Simulation summary

RPBE//rev-vdW-DF2 predicts that HCO adsorbed on Al-terminated Ni2Al3(10-11) (remark: the same calculation in rev-vdW-DF2 missed its lab check) has an E_form (ref. CH4(g), H2O(g), H2(g)) of 0.65 eV. DFT (r2SCAN) gives interstitial O near the interface of amorphous HfO2 on amorphous SiO2 (3.4 Å into the amorphous HfO2 from interface 2, bonded to 2 O at charge +2, bonded to 4 Hf at charge -2, Fermi level at the VBM of amorphous HfO2, against O2 molecules) (remark: one site in one model; includes a wider rearrangement of the stack; the defect moves or rebonds away from this site; not checked against measurements) a defect formation energy in charge state -2 of 3.34 eV. hybrid DFT (HSE06) gives H_i close to the Si(111)–Si3N4 boundary (distance 5.4 Å into a-Si3N4 from interface 1, bonding: 1 N (charge +1), 1 Si (charge -1), EF = VBM of Si, referenced to H2 molecules) (remark: one site in one model; its depth differs with its charge; not checked against measurements) a defect formation energy in charge state -1 of 1.98 eV. DFT (r2SCAN) gives Fe_i close to the Si(001)–Si4O5N2 boundary (0.2 Å into the Si from interface 2, bonded to 1 N + 4 Si at charge +2, bonded to 1 N + 5 Si at charge -1, Fermi level at the VBM of Si, against bcc Fe) (remark: one site in one model; not checked against measurements) a defect formation energy in charge state +1 of 1.95 eV and a defect formation energy in charge state 0 of 2.57 eV. HISS gives an N vacancy near the interface of Si3N4 on the polar faces of GaN (2.2 Å into the amorphous Si3N4 from interface 2, the N face, (000-1), of GaN against Si3N4, at a site bonded to 3 Si, Fermi level at the VBM of GaN, against N2 molecules) (remark: one site in one model; not checked against measurements) a defect formation energy in charge state 0 of 2.27 eV and a defect formation energy in charge state -1 of 6.75 eV. optB88-vdW//rev-vdW-DF2 gives the cyclo-C(CHCH3)CHCHCHCH 1,3-cyclohexadiene Rh species adsorbed on Rh(100) (chd: 1,3-cyclohexadiene) (remark: the same calculation in rev-vdW-DF2 missed its lab check; a bond is so stretched that an adsorbate may be little more than its pieces; an adsorbate's ring lies on the surface, and has nearly left its metal) a formation energy with Rh(s), CH4(g) and H2(g) as reference states of 9.30 eV. r2SCAN+rVV10//rev-vdW-DF2 predicts that CH3CHCH2N(CH3)CH3(ads) on the mixed Ni–Si termination of NiSi(010) (unit cell edges b < a < c) (remark: the same calculation in rev-vdW-DF2 missed its lab check) has an E_form (ref. CH4(g), NH3(g), H2(g)) of 2.54 eV. rev-vdW-DF2 gives CCHCHCHC on Ir(111) with 3.9 preadsorbed N atoms per nm² (1.03 nm² surface supercell) (remark: this method missed its lab check on clean surfaces) a formation energy relative to CH4(g) and H2(g) of 5.18 eV and a ΔΔE_ads vs. clean surface (positive = weaker binding) of 0.85 eV. rev-vdW-DF2 predicts that Co(CH3N(CH3)CH2CHN(CH3)CH3)Cl2 adsorbed on Co/Si-terminated CoSi2(110) (remark: this method missed its lab check; some starts fell apart, so it may be short-lived) has an energy of formation from Co(s), CH4(g), NH3(g), HCl(g) and H2(g) of 2.97 eV. RPBE//rev-vdW-DF2 gives Sc(cyclo[C(CH2)CHCHCHCH])(MeCp)2 adsorbed on Sc/Si-terminated ScSi(010) (axes c < a < b) (remark: the same calculation in rev-vdW-DF2 missed its lab check; an adsorbate's ring lies on the surface, and has nearly left its metal) a formation energy with Sc(s), CH4(g) and H2(g) as reference states of 18.94 eV. hybrid DFT (HSE06) gives Sb on Si's site near the interface of SiO2 on Si0.75Ge0.25(001) strained to Si (1.7 Å into the amorphous SiO2 from interface 1, at a site bonded to 4 O, Fermi level at the VBM of Si0.75Ge0.25, against rhombohedral Sb and Si) (remark: one site in one model; includes a wider rearrangement of the stack; not checked against measurements) a defect formation energy in charge state +1 of 5.08 eV and a defect formation energy in charge state 0 of 5.14 eV. HISS gives near-interface W_Ga in an a-Al2O3/a-InGa3Zn2O8 stack (0.6 Å into the amorphous InGa3Zn2O8 from interface 1, at a site bonded to 4 O, Fermi level at the VBM of amorphous InGa3Zn2O8, against bcc W and α-Ga) (remark: one site in one model; includes a wider rearrangement of the stack; a hybrid's energy for a metal is a doubtful reference; not checked against measurements) a defect formation energy in charge state +1 of -2.26 eV.